DFT results

| Crystal | Space group | Functional | Remark | Formation energy from the elements [eV per atom] |
|---|---|---|---|---|
| Sr2NbTiO6 | P4/mmm, No. 123 | LDA | doubtful: it includes the strain energy of another functional's geometry | -3.4 |